First-principles data

In experiments on CrN (Fm-3m), the density is 6.14 g/cm³ (fcc) and the cohesive energy is 5.14 eV per atom (NaCl type).
Q: What does r²SCAN+rVV10 give for rock-salt chromium nitride (Fm-3m, cubic)?
A: The volumetric mass density is 6.21 g/cm3, the formation energy ΔE_cp relative to the most competing phases is -326 meV atom⁻¹ and the cohesive energy (E_coh) is 5.20 eV atom⁻¹.

Task: estimate the r2SCAN result for Er3CuAl3Sn2 (P-62m, hexagonal).
Answer: volumetric mass density 7.70 g/cm3, formation energy ΔE_cp relative to the most competing phases 16 meV atom⁻¹ and Fermi-level density of states 0.36 per eV per atom

Q: What does r2SCAN give for Y4NS3 (I4/mmm)?
A: The volumetric mass density is 4.91 g/cm3, the formation energy ΔE_cp relative to the most competing phases is 99 meV atom⁻¹, the cohesive energy (E_coh) is 5.86 eV atom⁻¹ and the Fermi-level density of states is 0.34 per eV per atom.

Task: estimate the r2SCAN result for Ag2HgGeSe2S2 (Pc, monoclinic).
Answer: volumetric mass density 5.94 g/cm3, formation energy ΔE_cp relative to the most competing phases -2 meV atom⁻¹ and cohesive energy (E_coh) 2.91 eV atom⁻¹